Computed values

At the DD-PBE0 on HSE06 geometries level, In on Ga's site next to Zn on Ga's site in wurtzite GaN [P63mc] (charge 0, spin 1/2, about Cs symmetry, nucleus: Ga with 4 N at 1.94 to 1.96 Å, 1.94 Å from the atom with the most spin) shows a ⁶⁹Ga nuclear quadrupole coupling eQV_zz/h of 9.11 MHz and a Voronoi spin population of the atom of -0.006 electrons.